## LiBaAgSiS4 (I-4)
r²SCAN results
zz component of the S electric-field-gradient tensor in its principal axis system: 9.78 ×10²¹ V/m²
EFG asymmetry (S): 0.45
S NQCC (absolute value): 16.4 MHz
highest nuclear quadrupole resonance frequency of sulfur: 8.49 MHz